| formula | space group | method | formation energy [eV/atom] |
|---|---|---|---|
| EuCd2 | Imma | DFT (r2SCAN) | -0.38 |
| Li2Sr3Zn2P4 | P-3m1 | r2SCANh | -1.01 |